Calculated properties

MnCl2(10-14), reaction Mn(OiPr)2* → Mn vacancy + Mn(OiPr)2(g) at a top Mn atom (originally bonded to 5 Cl), 1.58 nm² cell | HSE06-D3(BJ)//r2SCAN+rVV10 (remark: not checked against measurements) | E_des of the etch product 3.69 eV
unpassivated CoO(100) surface, reaction CoCl2(NH3)2* + 2 H* (on O) → Co vacancy holding 2 H + CoCl2(NH3)2(g) at a top Co atom (originally bonded to 5 O), A = 1.42 nm² per surface cell | rev-vdW-DF2//r2SCAN+rVV10 (remark: not checked against measurements; a structure isn't fully relaxed; another spin state is close in energy; its electronic state is in doubt) | E_des of the etch product 2.17 eV
surface-fluorinated α-Al2O3(0001), 10.2 F nm⁻², reaction Al(CH3CN)2* + 3 F* → Al vacancy + AlF3(CH3CN)2(g) at a top Al atom (originally bonded to 3 F and 3 O), for a reconstructed variant of the surface, lateral cell area 1.37 nm² | ωB97M-V//r2SCAN+rVV10 (remark: not checked against measurements; a state may be metastable; the surface has many rebuilt forms, and lower ones may exist) | E_des of the etch product 5.80 eV
chlorinated monoclinic HfO2(-111), with 9.2 Cl per nm², reaction Hf(SCH3)3* + Cl* → Hf vacancy + HfCl(SCH3)3(g) at a top Hf atom (originally bonded to 4 O and 3 Cl), 1.31 nm² cell | r2SCAN+rVV10 (remark: not checked against measurements; includes the strain of a crowded layer; may include a rearrangement of the surface) | E_des of the etch product 2.79 eV
LaCl3 surface with (10-10) orientation, reaction La(acnac)* + 2 Cl* → La vacancy + LaCl2(acnac)(g) (acnac = 4-iminopent-2-en-2-olate) at a top La atom (originally bonded to 8 Cl), A = 1.96 nm² per surface cell | RPBE//r2SCAN+rVV10 (remark: not checked against measurements) | E_des of the etch product 1.46 eV
a-HfOF2, reaction HfH2* + 2 F* → Hf vacancy + HfH2F2(g) at a top Hf atom (originally bonded to 6 F), A = 1.39 nm² per surface cell | RPBE//r2SCAN+rVV10 (remark: not checked against measurements; one site of one small amorphous model) | E_des of the etch product 1.26 eV
CuCl2 surface with (001) orientation, reaction Cu(CH3COO)2* → Cu vacancy + Cu(CH3COO)2(g) at a top Cu atom (originally bonded to 4 Cl), A = 1.67 nm² per surface cell | r2SCAN+rVV10 (remark: not checked against measurements; a lower magnetic state may exist) | E_des of the etch product 2.68 eV
GaF3(01-12) at its fivefold site, reaction Ga(CF3COO)3* → Ga vacancy + Ga(CF3COO)3(g) at a top Ga atom (originally bonded to 5 F), 2.01 nm² cell | rev-vdW-DF2//r2SCAN+rVV10 (remark: not checked against measurements; a state may be metastable) | E_des of the etch product 3.52 eV